InNbS₄ (space group I4̄, no. 82) by PBE+D3(BJ) => m_h* (harmonic average over directions) 0.986 m_e
CoPdNi (space group P3m1, no. 156), -1.5% biaxial strain parallel to (112̄0) by MACE-MPA-0 (machine-learned potential) => E_strain 6.331 meV atom⁻¹, ⟨σ_∥⟩ (tension positive) -5.404 GPa